Calculated properties

Gold substituting for carbon in V2AlC (vanadium aluminum carbide) (space group P63/mmc, #194) was studied in optB86b-vdW on r2SCAN geometries (remark: not checked against measurements), where its solution energy (against bulk Au and diamond) equals 7.03 eV. Within r2SCAN ΔSCF on HSE06 geometries, an added F atom (bonded to 1 Si at 1.58 Å; 5.8 Å into the amorphous SiO2 from the interface) at an O dangling bond (backed by one Si) with F in place of the O (charge 0; 5.8 Å into the amorphous SiO2 from the interface) in a stack of SiO2-capped Si0.75Ge0.25(110) pseudomorphically strained to silicon (remark: atoms' shifts narrowly missed their lab check; one small model of the interface) is found to have a core-level F 1s binding energy (from the valence band maximum of Si0.75Ge0.25, calibrated to one measured line) of 686.89 eV. An O atom (bonded to 1 In and 2 Ga; to 2 In and 2 Ga without the defect; 2.59 Å from the defect) at interstitial H (charge -1; as a hydroxyl; nearest metals Ga at 2.3 Å, Ga at 2.5 Å, In at 2.6 Å, In at 3.1 Å and In at 3.2 Å) in a-InGaZnO (In:Ga:Zn = 3:2:1) was studied in r2SCAN meta-GGA (remark: such values missed their lab check; a learned potential made the glass; metals trap two of the electrons, and in HSE06 such forms are almost never as stable as charge +1; includes a lasting rearrangement of the glass), where its quadrupole coupling C_Q of ¹⁷O equals 5.53 MHz and its field-gradient asymmetry η equals 0.53. the aqueous cleavage of the Si-O bond of SiF3-OSi(OH)3 (a cluster model of SiO2) by HF (4 further explicit waters, etchant at 1 mol/L, associative path) was studied in ωB97M-V/C-PCM//B3LYP-D4 (remark: this method missed its lab check), where its Gibbs energy of the fourth transition state relative to the separated reactants (Si-O breaks, 25 °C) equals 20.9 kJ/mol and its Gibbs energy of the product complex relative to the separated reactants (25 °C) equals 17.3 kJ/mol. Within DLPNO-CCSD(T)/CBS//B3LYP-D4 plus ωB97M-V/SMD solvation, aqueous Si-Sn scission with HF2⁻ as the etching species (SiH2(OH)-SnH3 cluster for SiGeSn) (3 further explicit waters, etchant at 1 mol/L, associative path) (remark: this method missed its lab check; in ωB97M-V/SMD it lies below a neighboring minimum, so is no barrier from that side) is found to have a Gibbs energy of the second transition state relative to the separated reactants (Si-Sn breaks, 25 °C) of 26.5 kJ/mol and a Gibbs energy of the fourth transition state relative to the separated reactants (H transfer, 25 °C) of -6.2 kJ/mol. Within harmonic transition-state theory on r2SCAN+rVV10//rev-vdW-DF2, the reaction Ir(MeCp)(chd)* → Ir(cyclo[C(CH2)CHCHCHCH])(chd)* + H* on Ir(211) precovered with 5.5 H per nm² (1.82 nm² cell, chd: 1,3-cyclohexadiene) (remark: the same calculation in rev-vdW-DF2 missed its lab check on clean surfaces' barriers; an adsorbate's ring lies on the surface, and has nearly left its metal; may be too fast, as any rise to the separated fragments isn't counted) is found to have a log10 of the forward rate constant in s⁻¹ (200 °C) of 9.6, a log10 of the forward rate constant in s⁻¹ (300 °C) of 10.3 and a log10 of the forward rate constant in s⁻¹ (400 °C) of 10.7. Within r2SCAN+rVV10//rev-vdW-DF2, the surface reaction N2H4(ads) → 2 NH2(ads) on Rh(211) with 1.7 EtCp per nm² coadsorbed (1.78 nm² cell) (remark: not checked against measurements; the slab's lower magnetic state isn't used) is found to have a reaction energy (each species adsorbed separately) of -2.38 eV. Within HSE06-D3//r2SCAN+rVV10, O3 on the (001) face of fluorinated monoclinic ZrO2 with 7.5 bridging F/nm² (coverage 0.93 per nm², intact) (remark: not checked against measurements) is found to have an adsorption energy (negative if bound) of -0.44 eV. Within r2SCAN+rVV10, the band of the Si-H stretch of SiH bonded to three Si (2 modes per cell) beside the reacting site before the step BH3(g) → BH2* + H* (at two bonded surface atoms (bare Si and bare Si)) on H-terminated Si(110) (apart from the reaction site) (1.3 nm² cell) is found to have a mean length of the stretching bonds of 1.496 Å and a Cartesian force constant between the bond's two atoms (along the bond) of 15.7 eV/Å². N on O's site next to N on O's site in hexagonal La2O3 (space group P-3m1) (charge +3, spin 1/2, on the O site with 4 La at a mean 2.39 Å and the O site with 4 La at a mean 2.39 Å, about Ci symmetry, nucleus: La with 6 O at 2.34 to 2.64 Å and 1 N at 2.99 Å, 2.99 Å from the atom with the most spin, mean of 2 alike) was studied in DD-PBE0 on HSE06 geometries (remark: the isotropic part lacks core polarization), where its isotropic ¹³⁹La hyperfine coupling a equals -3.31 MHz and its axial ¹³⁹La hyperfine coupling b (A∥ = a + 2b) equals -0.24 MHz. A pair made of carbon substituting for silicon and a vacant nitrogen site in β-silicon nitride (space group P63/m, #176) (on the N site with 3 Si neighbours at a mean 1.73 Å, net spin 1 μB at charge 0 and 0 μB at charge -1, in a metastable form at charge -1) was studied in r2SCAN meta-GGA (remark: such values missed their lab check), where its relaxation energy (charge 0, from the geometry of charge -1) equals 1.64 eV, its Huang Rhys factor (charge 0, from the geometry of charge -1) equals 37, its effective phonon energy (charge 0, along the 0/-1 configuration coordinate) equals 40 meV, its relaxation energy (charge -1, from the geometry of charge 0) equals 1.19 eV, its Huang Rhys factor (charge -1, from the geometry of charge 0) equals 25 and its effective phonon energy (charge -1, along the 0/-1 configuration coordinate) equals 42 meV. Within r2SCAN+rVV10 on rev-vdW-DF2 geometries, an ordered monolayer of the phosphonic acid C10H6F17O3P (R-PO(OH)2 → RPO3H* + H*, R = 1H,1H,2H,2H-perfluorodecyl, H* on a surface anion) on bare GaN(10-10) (3.04 molecules per nm², 1 per cell) (remark: not checked against measurements; protons moved, so the layer isn't quite the equation's product) is found to have a reaction energy per molecule (from the uncoated surface and the gas, negative if favourable) of -6.39 eV.